DFT results

CuPd5Se8 [F-43m] / r2SCAN / density of electronic states at εF: 0.50 per eV per atom
NaCePd2In4 [Amm2] / r2SCAN / density of electronic states at εF: 0.40 per eV per atom
La6Ge2SeS3 [C2/m] / r2SCAN+rVV10 / density of electronic states at εF: 0.34 per eV per atom
Hf3NbSe8 [R-3m] / r2SCAN+rVV10 / density of electronic states at εF: 0.19 per eV per atom
SrMgSn [P4/nmm] / r2SCAN / density of electronic states at εF: 0.040 per eV per atom
Co2TiIn [Fm-3m] / r2SCAN / density of electronic states at εF: 0.29 per eV per atom
Sr3Ni4Al2 [C2/m] / r2SCAN / density of electronic states at εF: 0.58 per eV per atom
Y4Mg3Ag10 [Cmce] / r2SCAN / density of electronic states at εF: 0.53 per eV per atom
Sr12P5N2 [C2/m] / r2SCAN+rVV10 / density of electronic states at εF: 0.19 per eV per atom
Y6SeS5 [C2/m] / r2SCAN / density of electronic states at εF: 0.39 per eV per atom
La4MgGa3 [P4/mmm] / r2SCAN / density of electronic states at εF: 0.77 per eV per atom
lanthanum sesquicarbide [I-43d] / r2SCAN / density of electronic states at εF: 0.46 per eV per atom